Calculated properties

compound; symmetry; case; theory; average isomer shift relative to InSb [mm/s]
Sr2Rh3AgSb4; P-4m2, no. 115; 121Sb Mössbauer spectrum; r2SCAN meta-GGA; 1.34
Sc5ZrSb6; C2/m; 121Sb Mössbauer spectrum; r²SCAN+rVV10; 1.38